Task: estimate the vdW-DF-cx result for hexagonal Cs6AgAuO2 in P-6m2.
Answer: electron band mass 0.45 mₑ

Q: What does HSE06+D3(BJ) give for an atomically thin sheet of monoclinic TiGeTe6 in C2/m (2-layer)?
A: The electron band mass is 0.12 mₑ.

Q: What does r²SCAN give for rhombohedral ordered Hf0.5Ti0.5NiSi in R3m?
A: The electron band mass is 0.80 mₑ.

Task: estimate the HSE result for tetragonal cesium silver bismuth chloride in I4/m.
Answer: electron band mass 0.39 mₑ

Q: What does rev-vdW-DF2 give for an atomically thin sheet of rhombohedral cobalt trichloride in R-3 (2-layer) (remark: doubtful)?
A: The electron band mass is 8.07 mₑ.

Q: What does mBEEF give for cubic KNaLiRhH6 in F-43m?
A: The electron band mass is 0.66 mₑ.

Q: What does rev-vdW-DF2 give for monoclinic ordered In0.5Ga0.5AlS2Se in Cm?
A: The electron band mass is 0.21 mₑ.

Q: What does vdW-DF2 give for NaMg2AlSe4 in I-42m?
A: The electron band mass is 0.20 mₑ.

Task: estimate the HSE result for monoclinic Pb3ZnSTe2Se in Pm.
Answer: electron band mass 0.26 mₑ

Task: estimate the r²SCAN+rVV10 result for tetragonal Rb2PdH4 in I4/mmm.
Answer: electron band mass 0.71 mₑ

Task: estimate the r²SCAN+D3(BJ) result for monoclinic HfSn2S5Se in Cm.
Answer: electron band mass 0.69 mₑ

Q: What does r²SCAN give for hexagonal Ba3SrCa2O6 in P-62m?
A: The electron band mass is 0.66 mₑ.

Task: estimate the LDA (VWN) result for an atomically thin sheet of tetragonal silicon diselenide in P-4m2 (2-layer).
Answer: electron band mass 0.22 mₑ

Task: estimate the r²SCAN+D3(BJ) result for a sheet of KSnFI2 in P21/m (1 layer).
Answer: electron band mass 0.39 mₑ

Task: estimate the r²SCAN+D3(BJ) result for monoclinic Cu2CdGeSSe3 in Cm.
Answer: electron band mass 0.07 mₑ

Q: What does WC give for monoclinic ordered ZnTe0.6Se0.4 in C2?
A: The electron band mass is 0.09 mₑ.